Compound; Symmetry; Case; Theory; Remark; Result
RbYTe2; P-3m1; -; SG4; -; bulk elastic modulus 29 GPa
tetragonal CdHfZn; I4mm, No. 107; -; HSE; -; lowest zone-centre optic mode frequency (negative when imaginary) 92.89 cm-1
Mo8Pd; I4/mmm; -; MACE-MPA-0 (machine-learned potential); without LO-TO splitting; ω_max(Γ) 228 cm-1
NbV2Mo; F-43m; -; HSE; -; mean atomic volume 14.8 Å^3/atom
trigonal Fe2Al3; P-3m1, No. 164; lattice parameters set to Fe2Ga3 values; r²SCAN; -; net magnetization 0.85 μB/atom
trigonal Pd9MgZn2; P-3m1, No. 164; -; HSE; -; computed bandgap energy 0.00 eV
cubic NaAg3HfS4; P-43m, No. 215; sheared by +3.38% between the [001] and [110] axes; r²SCAN; without LO-TO splitting; ω_max(Γ) 368 cm-1
NaSeO4; P-1; -; MACE-MPA-0 (machine-learned potential); -; mean atomic volume 15.2 Å^3/atom
hexagonal TaRh3; P63/mmc, No. 194; -; GGA-PBEsol; -; N(E) within ~0.2 eV of E_F 0.646 states/eV per atom
triclinic Co2Ir2Sb4TeSe3; P1, No. 1; -; r²SCAN; -; E_f -0.37 eV atom⁻¹
Ta2SiC; P63/mmc; -; HLE17; -; N(E) within ~0.2 eV of E_F 0.343 states/eV per atom
hexagonal SrLi2; P6/mmm, No. 191; -; DFT-LDA; -; "N(E) within ~0.2 eV of E_F 0.622 states/eV per atom; mean carrier speed at the Fermi energy 5.700 10⁵ m/s"
orthorhombic HfWO4; Cmmm, No. 65; -; PET-OMat-S (machine-learned potential); doubtful: it relaxed to a cell whose proportions differ from the given one's by over 8%; lowest zone-centre optic mode frequency (negative when imaginary) -366.7 cm-1
tetragonal HfAsP; P4/nmm, No. 129; -; r²SCAN; -; mean atomic volume 17.4 Å^3/atom
rhombohedral Ca2Pd3In; R-3m, No. 166; -; AM05; -; N(E) within ~0.2 eV of E_F 0.435 states/eV per atom
tetragonal CuAuAgIn; I-4m2, No. 119; -; r2SCAN+rVV10; -; E_f -0.07 eV atom⁻¹